Computed values

Na5AuBi4 (P4/mmm) was studied in a learned potential, on a structure that the potential relaxed and DFT didn't, where its volume by a learned potential, on a structure that it relaxed and DFT didn't equals 26.34 Å³ per atom, its formation energy by a learned potential, on a structure that it relaxed and DFT didn't equals -0.324 eV per atom and its energy above rivals by a learned potential, on a structure that it relaxed and DFT didn't equals 52 meV per atom.

Within scattering in proportion to the density of states in LDA with spin-orbit coupling, Sb4Te2Se (R-3m) (temperature: 300) is found to have a Seebeck coefficient without doping at 300 K, with scattering in proportion to the density of states of 51 μV/K.

Within at 0 K, the Pockels tensor, RbAg3Nb4O12 (C2/m) is found to have a largest clamped Pockels coefficient r of 0.00 pm/V, a largest clamped n³r over the permittivity along the field of 0.00 pm/V and a clamped n³r in the best direction of 0.0 pm/V.

Within r2SCAN+rVV10, Y2O2IBr (P4mm) is found to have a density of 5.27 g/cm³, an energy above competing phases of 5 meV/atom and a cohesive energy of 6.04 eV/atom.